| Crystal | Case | Theory | Remark | Result |
|---|---|---|---|---|
| dissociation of TiCl4* into TiCl3* and Cl* on the Si-terminated C54 TiSi2(111) surface precovered with 17.6 Ti atoms/nm² | slab area 1.36 × 10⁻¹⁴ cm² per cell | harmonic transition-state theory on RPBE//rev-vdW-DF2 | it may split as it lands; the program warned about an electronic state; may be too fast, as any rise to the separated fragments isn't counted | log₁₀ of the forward rate constant kf (s⁻¹) at 200 °C 12.3; log₁₀ of the forward rate constant kf (s⁻¹) at 300 °C 12.4; log₁₀ of the forward rate constant kf (s⁻¹) at 400 °C 12.5 |
| AlFI3* → AlFI2* + I* on Al/Ir-terminated IrAl(110) | - | harmonic transition-state theory on r2SCAN+rVV10//rev-vdW-DF2 | the same calculation in rev-vdW-DF2 missed its lab check on barriers; a bond is so stretched that an adsorbate may be little more than its pieces; the saddle has no imaginary mode on a rigid slab; the barrier may be too low, as DFT didn't follow the whole path | log₁₀ of the forward rate constant kf (s⁻¹) at 200 °C 11.6; log₁₀ of the forward rate constant kf (s⁻¹) at 300 °C 11.7; log₁₀ of the forward rate constant kf (s⁻¹) at 400 °C 11.8 |
| bond scission in Ti(CH3)* yielding Ti(CH2)* + H* on Si-terminated TiSi(210) (axes chosen so that b < c < a) | - | harmonic transition-state theory on rev-vdW-DF2 | this method missed its lab check on barriers | log₁₀ of the forward rate constant kf (s⁻¹) at 200 °C 3.7; log₁₀ of the forward rate constant kf (s⁻¹) at 300 °C 5.4; log₁₀ of the forward rate constant kf (s⁻¹) at 400 °C 6.5; log10 of the backward rate constant in site⁻¹ s⁻¹ at 300 °C and unit coverages 8.1 |
| scission of a ring bond in cyclo[C(C)CCHCHCHCH]*, yielding CCHCHCHCHCC*, on Mo(110) | - | harmonic transition-state theory on optB88-vdW//rev-vdW-DF2 | the same calculation in rev-vdW-DF2 missed its lab check on barriers | log₁₀ of the forward rate constant kf (s⁻¹) at 200 °C 3.3; log₁₀ of the forward rate constant kf (s⁻¹) at 300 °C 5.1; log₁₀ of the forward rate constant kf (s⁻¹) at 400 °C 6.3; log10 of the reverse rate constant in s⁻¹ at 300 °C -1.5 |
| F-transfer step from adsorbed PFO to the Rh(211) surface, PFO* → PO* + F* | - | harmonic transition-state theory on RPBE//rev-vdW-DF2 | - | log₁₀ of the forward rate constant kf (s⁻¹) at 200 °C 6.2; log₁₀ of the forward rate constant kf (s⁻¹) at 300 °C 7.3; log₁₀ of the forward rate constant kf (s⁻¹) at 400 °C 8.2; log10 of the backward rate constant in site⁻¹ s⁻¹ at 300 °C and unit coverages 3.7 |
| the reaction CH3F* → CH3* + F* on Ir(211) | - | harmonic transition-state theory on r2SCAN+rVV10//rev-vdW-DF2 | the same calculation in rev-vdW-DF2 missed its lab check on barriers | log₁₀ of the forward rate constant kf (s⁻¹) at 200 °C -0.2; log₁₀ of the forward rate constant kf (s⁻¹) at 300 °C 2.0; log₁₀ of the forward rate constant kf (s⁻¹) at 400 °C 3.5; log10 of the backward rate constant in site⁻¹ s⁻¹ at 300 °C and unit coverages -11.7; common logarithm of the reaction probability per molecule striking the surface from the gas at 300 °C -8.6 |
| reaction Mo((CH3)3CN)2(N(CH3)2)2(NH2)* → Mo((CH3)3CN)2(HN(CH3)2)(N(CH3)2)(NH)* on Mo/N-terminated β-Mo2N(001) | - | harmonic transition-state theory on RPBE//rev-vdW-DF2 | the program warned about an electronic state; a much lower path may exist | log₁₀ of the forward rate constant kf (s⁻¹) at 200 °C 0.9; log₁₀ of the forward rate constant kf (s⁻¹) at 300 °C 3.3; log₁₀ of the forward rate constant kf (s⁻¹) at 400 °C 5.0; log10 of the reverse rate constant in s⁻¹ at 300 °C 3.7 |
| reaction Sc(Me-amd)3* → Sc(Me-amd)2* + Me-amd* on Al/Sc-terminated Al3Sc(111) | Me-amd: N,N'-dimethylacetamidinate | harmonic transition-state theory on RPBE//rev-vdW-DF2 | the reactant is unbound in this method, so this means little | log₁₀ of the forward rate constant kf (s⁻¹) at 200 °C 10.6; log₁₀ of the forward rate constant kf (s⁻¹) at 300 °C 10.9; log₁₀ of the forward rate constant kf (s⁻¹) at 400 °C 11.1 |
| reaction Ni(Cp)* → Ni* + (Cp)* on Al/Ni-terminated NiAl(110) precovered with 2.1 I per nm² | slab area 0.94 × 10⁻¹⁴ cm² per cell | harmonic transition-state theory on optB88-vdW//rev-vdW-DF2 | the same calculation in rev-vdW-DF2 missed its lab check on clean surfaces' barriers; only an estimate, as no saddle converged | log₁₀ of the forward rate constant kf (s⁻¹) at 200 °C -3.3; log₁₀ of the forward rate constant kf (s⁻¹) at 300 °C -0.5; log₁₀ of the forward rate constant kf (s⁻¹) at 400 °C 1.5; log10 of the backward rate constant in site⁻¹ s⁻¹ at 300 °C and unit coverages 9.6 |
| splitting of RuCl2(CO)2* into RuCl2(CO)* and CO* on the (0001) face of ruthenium with preadsorbed nitrogen at 5.9 × 10¹⁴ cm⁻² | slab area 1.02 × 10⁻¹⁴ cm² per cell | harmonic transition-state theory on rev-vdW-DF2 | this method missed its lab check on clean surfaces' barriers; the barrier may be too high, as the path starts above the reactants' lowest state; the saddle has no imaginary mode on a rigid slab | log₁₀ of the forward rate constant kf (s⁻¹) at 200 °C 0.9; log₁₀ of the forward rate constant kf (s⁻¹) at 300 °C 2.9; log₁₀ of the forward rate constant kf (s⁻¹) at 400 °C 4.3 |
| SiN* → N* + Si* on the Si-terminated (111) surface of NiSi2 | - | harmonic transition-state theory on optB88-vdW//rev-vdW-DF2 | the same calculation in rev-vdW-DF2 missed its lab check on barriers; the surface itself rearranges | log₁₀ of the forward rate constant kf (s⁻¹) at 200 °C 1.2; log₁₀ of the forward rate constant kf (s⁻¹) at 300 °C 3.2; log₁₀ of the forward rate constant kf (s⁻¹) at 400 °C 4.6; log10 of the backward rate constant in site⁻¹ s⁻¹ at 300 °C and unit coverages 8.7 |
| SiH2OH(ads) → SiH2(ads) + OH(ads) on hexagonal MoSi2(10-11) (Si termination) | - | harmonic transition-state theory on optB88-vdW//rev-vdW-DF2 | the same calculation in rev-vdW-DF2 missed its lab check on barriers; the surface itself rearranges | log₁₀ of the forward rate constant kf (s⁻¹) at 200 °C 12.2; log₁₀ of the forward rate constant kf (s⁻¹) at 300 °C 12.4; log₁₀ of the forward rate constant kf (s⁻¹) at 400 °C 12.6 |
| hydrogen abstraction from NH3* by acac*, yielding NH2* and Hacac*, on Pt(111) | Hacac: acetylacetone (enol), acac: acetylacetonate | harmonic transition-state theory on r2SCAN+rVV10//rev-vdW-DF2 | the same calculation in rev-vdW-DF2 missed its lab check on barriers; the barrier may be too low, as DFT didn't follow the whole path | log10 of the forward rate constant in s⁻¹ at 200 °C, per site at unit coverages 2.0; log10 of the forward rate constant in s⁻¹ at 300 °C, per site at unit coverages 3.7; log10 of the forward rate constant in s⁻¹ at 400 °C, per site at unit coverages 5.0; log10 of the backward rate constant in site⁻¹ s⁻¹ at 300 °C and unit coverages 7.4 |
| reaction Cu(iPr-amd)* → Cu* + iPr-amd* on Al-terminated θ-CuAl2(001) precovered with 15.9 Al per nm² | 1.83 nm² cell, iPr-amd: N,N'-diisopropylacetamidinate | harmonic transition-state theory on rev-vdW-DF2 | this method missed its lab check on clean surfaces' barriers; the barrier may be too high, as the path starts above the reactants' lowest state; the saddle has no imaginary mode on a rigid slab; may be too fast, as any rise to the separated fragments isn't counted | log₁₀ of the forward rate constant kf (s⁻¹) at 200 °C 9.5; log₁₀ of the forward rate constant kf (s⁻¹) at 300 °C 10.2; log₁₀ of the forward rate constant kf (s⁻¹) at 400 °C 10.6; common logarithm of the reaction probability per molecule striking the surface from the gas at 300 °C 0.0 |
| decomposition of surface-bound CN to surface-bound carbon and nitrogen atoms on cobalt/silicon-terminated CoSi(100) | - | harmonic transition-state theory on optB88-vdW//rev-vdW-DF2 | the same calculation in rev-vdW-DF2 missed its lab check on barriers | log₁₀ of the forward rate constant kf (s⁻¹) at 200 °C -11.9; log₁₀ of the forward rate constant kf (s⁻¹) at 300 °C -7.6; log₁₀ of the forward rate constant kf (s⁻¹) at 400 °C -4.6 |
| SiHOC(CH3)(CHC(CH3)(O))* → SiH* + acac* on Ni(111) | acac: acetylacetonate | harmonic transition-state theory on RPBE//rev-vdW-DF2 | - | log₁₀ of the forward rate constant kf (s⁻¹) at 200 °C 5.5; log₁₀ of the forward rate constant kf (s⁻¹) at 300 °C 6.9; log₁₀ of the forward rate constant kf (s⁻¹) at 400 °C 7.8; log10 of the backward rate constant in site⁻¹ s⁻¹ at 300 °C and unit coverages 10.1 |
| the reaction Al(N(CH3)2)2(Cp)* → Al(N(CH3)2)2* + (Cp)* on Al-terminated Al3Ta(110) | - | harmonic transition-state theory on rev-vdW-DF2 | this method missed its lab check on barriers; the barrier may be too low, as DFT didn't follow the whole path | log₁₀ of the forward rate constant kf (s⁻¹) at 200 °C 1.9; log₁₀ of the forward rate constant kf (s⁻¹) at 300 °C 3.9; log₁₀ of the forward rate constant kf (s⁻¹) at 400 °C 5.2; log10 of the backward rate constant in site⁻¹ s⁻¹ at 300 °C and unit coverages 2.8; common logarithm of the reaction probability per molecule striking the surface from the gas at 300 °C 0.0 |
| Si-transfer step from adsorbed SiN(CH3)2 to the W(110) surface, SiN(CH3)2* → N(CH3)2* + Si* | - | harmonic transition-state theory on RPBE//rev-vdW-DF2 | - | log₁₀ of the forward rate constant kf (s⁻¹) at 200 °C 2.5; log₁₀ of the forward rate constant kf (s⁻¹) at 300 °C 4.1; log₁₀ of the forward rate constant kf (s⁻¹) at 400 °C 5.3; log10 of the backward rate constant in site⁻¹ s⁻¹ at 300 °C and unit coverages 7.0 |
| the reaction CNH2* → NH2* + C* on N-terminated ε-TaN(10-11) | - | harmonic transition-state theory on RPBE//rev-vdW-DF2 | - | log₁₀ of the forward rate constant kf (s⁻¹) at 200 °C 1.2; log₁₀ of the forward rate constant kf (s⁻¹) at 300 °C 3.4; log₁₀ of the forward rate constant kf (s⁻¹) at 400 °C 4.9; log10 of the backward rate constant in site⁻¹ s⁻¹ at 300 °C and unit coverages -2.4 |
| reaction cyclo[CH2CH2CH2CHCH]* → cyclo[CH2CH2CHCHCH]* + H* on Al-terminated γ-TiAl(110) | - | harmonic transition-state theory on optB88-vdW//rev-vdW-DF2 | the same calculation in rev-vdW-DF2 missed its lab check on barriers | log₁₀ of the forward rate constant kf (s⁻¹) at 200 °C 1.3; log₁₀ of the forward rate constant kf (s⁻¹) at 300 °C 3.2; log₁₀ of the forward rate constant kf (s⁻¹) at 400 °C 4.5; log10 of the backward rate constant in site⁻¹ s⁻¹ at 300 °C and unit coverages 2.7; common logarithm of the reaction probability per molecule striking the surface from the gas at 300 °C -8.1 |
| AlH(CH3)2 + RhCl3 → AlH(CH3)2Cl + RhCl2 reaction with all species adsorbed on Al/Rh-terminated RhAl(110) | - | harmonic transition-state theory on optB88-vdW//rev-vdW-DF2 | the same calculation in rev-vdW-DF2 missed its lab check on barriers; a bond is so stretched that an adsorbate may be little more than its pieces; the saddle is only one stage's, and another may be higher; DFT didn't follow the whole path | log10 of the forward rate constant in s⁻¹ at 200 °C, per site at unit coverages 10.9; log10 of the forward rate constant in s⁻¹ at 300 °C, per site at unit coverages 11.1; log10 of the forward rate constant in s⁻¹ at 400 °C, per site at unit coverages 11.2; log10 of the backward rate constant in site⁻¹ s⁻¹ at 300 °C and unit coverages 4.4 |
| elementary step SiFI* + * → SiF* + I* on Mo3Si(110) with Si termination | - | harmonic transition-state theory on optB88-vdW//rev-vdW-DF2 | the same calculation in rev-vdW-DF2 missed its lab check on barriers | log₁₀ of the forward rate constant kf (s⁻¹) at 200 °C 10.7; log₁₀ of the forward rate constant kf (s⁻¹) at 300 °C 11.1; log₁₀ of the forward rate constant kf (s⁻¹) at 400 °C 11.3; log10 of the backward rate constant in site⁻¹ s⁻¹ at 300 °C and unit coverages 10.7 |
| CH3CN* → CH2CN* + H* on N/Ti-terminated TiN(100) | - | harmonic transition-state theory on RPBE//rev-vdW-DF2 | - | log₁₀ of the forward rate constant kf (s⁻¹) at 200 °C -0.5; log₁₀ of the forward rate constant kf (s⁻¹) at 300 °C 1.6; log₁₀ of the forward rate constant kf (s⁻¹) at 400 °C 3.2; log10 of the backward rate constant in site⁻¹ s⁻¹ at 300 °C and unit coverages 4.9; common logarithm of the reaction probability per molecule striking the surface from the gas at 300 °C -12.4 |
| Cu(CH3N(CH3)CH2C(CH3)O)* → Cu* + CH3N(CH3)CH2C(CH3)O* on Cu(111) | - | harmonic transition-state theory on r2SCAN+rVV10//rev-vdW-DF2 | the same calculation in rev-vdW-DF2 missed its lab check on barriers; DFT didn't follow the whole path | log₁₀ of the forward rate constant kf (s⁻¹) at 200 °C 5.0; log₁₀ of the forward rate constant kf (s⁻¹) at 300 °C 6.4; log₁₀ of the forward rate constant kf (s⁻¹) at 400 °C 7.4; log10 of the backward rate constant in site⁻¹ s⁻¹ at 300 °C and unit coverages 12.0 |